First-principles data

compound & case & theory & remark & Bader charge of C (ground state) [e] & Bader charge of C (with the core hole, counting its charge) [e] & adsorbate's gain of Bader electrons with the core hole (which overstates the charge transfer) \\
\hline
bare monoclinic HfO2(001) & C atom (bonded to 3 H and Si, and to Hf of the surface) of intact adsorbed SiMe4, coverage 0.95 per nm² & r2SCAN on r2SCAN+rVV10 geometries & the surface is metastable, as it has a lower form & -0.81 & -1.48 & 0.14 \\